Within rVV10, a sheet of Li2ReBr6 in P-31m (2 layers) (remark: not the ground state) is found to have a largest single-site spin moment (m<sub>max</sub>) of 2.124 μ_B.
Within r2SCAN+rVV10, S substituting for Se (site 3 of 3) in ZrMoSe3Te in P3m1 (1 in 12) is found to have a lattice parameter a of 3.512 Å, a c lattice constant of 13.43 Å, an average distance from the dopant site to its 3 nearest neighbors of 2.502 Å and a lattice volume change on a per-atom basis of -0.582 %.
The (100) surface of CoVO4 in Cmcm (8.1 Å film) was studied in r2SCAN (remark: doubtful: the gap is so narrow that the bands may be crossed or inverted), where its calculated band gap E<sub>g</sub> equals 0.0 eV.
Within LAK, Ag<sub>2</sub>PdCa<sub>3</sub> in P4/mmm is found to have a DOS near E<sub>F</sub> (about ±0.4 eV) of 0.537 states/eV per atom.
Al<sub>4</sub>Cu<sub>2</sub>CoPt in I4/mmm was studied in MS-PBEl (remark: doubtful: it includes the strain energy of another functional's geometry), where its formation energy per atom equals -0.5 eV/atom.
In-site Mg (Mg<sub>In</sub>) (next to 4 In and 8 Zr) in In<sub>3</sub>Zr<sub>5</sub> in Cmmm (16.7% Mg-doped) was studied in r2SCAN, where its DOS near E<sub>F</sub> (about ±0.4 eV) equals 0.873 states/eV per atom.
Within HSE06, a neutral Zr-on-Te antisite (Zr<sub>Te</sub>) (next to 4 Zr) in a sheet of zirconium tritelluride (32-atom host supercell) is found to have a calculated E<sub>LUMO</sub> − E<sub>HOMO</sub> of 0.000 eV.
Within HSE06, a (110) slab of TaNiO<sub>4</sub> in I4<sub>1</sub>md (t<sub>film</sub> = 4.6 Å) is found to have a surface energy σ of 0.9 J/m².
Within PBEsol+SOC, Al2O3 in Pbcn is found to have a calculated widest band gap in the vicinity of the Fermi level of 5.649 eV and a calculated E<sub>LUMO</sub> − E<sub>HOMO</sub> of 5.649 eV. As measured, Al2O3 (phase not stated) has a band gap of 8.8 eV (direct).
Tl<sub>3</sub>Na<sub>2</sub>Br<sub>5</sub> in C2/m was studied in HSE03, where its calculated smallest direct gap equals 3.509 eV and its hole conductivity effective mass (directional harmonic mean) equals 1.107 m₀.
Within r2SCAN, the (001) surface of NaRuBi2O6 in P21/c (12.0 Å film) (remark: not the ground state) is found to have an electron affinity (EA) of 4.0 eV.
Within PBEsol, S-site Br (Br<sub>S</sub>) (site 2 of 6) in a sheet of ordered W<sub>0.8</sub>Mo<sub>0.2</sub>S<sub>1.2</sub>Te<sub>0.8</sub> (substitution level 1/18) (remark: doubtful) is found to have a substitution energy E<sub>sub</sub> of 1.6 eV.
A (001) slab of Sn<sub>4</sub>S<sub>5</sub> in I4/m (t<sub>film</sub> = 11.1 Å) was studied in HSE06 (remark: doubtful: it includes the strain energy of another functional's geometry), where its surface energy σ equals 0.2 J/m².
Pd<sub>4</sub>MgSr<sub>2</sub>Si<sub>3</sub> in P-4m2 was studied in HSE06, where its DOS near E<sub>F</sub> (about ±0.4 eV) equals 0.425 states/eV per atom.
CoIr in P-6m2 was studied in HSE06, where its net magnetization equals 1.4 Bohr magnetons per atom.
Within PBEsol, a neutral Cr-on-Li antisite (Cr<sub>Li</sub>) (site 2 of 2) in CrLi<sub>5</sub>Cl<sub>8</sub> in Cmmm (28-atom host supercell) is found to have a net μ<sub>spin</sub> per cell of 11 μ_B and a largest single-site spin moment (m<sub>max</sub>) of 3.439 μ_B.